First-principles data

MACE-MPA-0 (machine-learned potential) run on Nb2VW3 (P4/mmm) finished: shear modulus (VRH average) = 79.60 GPa, VRH Young's modulus = 217.6 GPa, C11 = 448.9 GPa, C12 = 179.0 GPa, C13 = 180.8 GPa, C33 = 473.8 GPa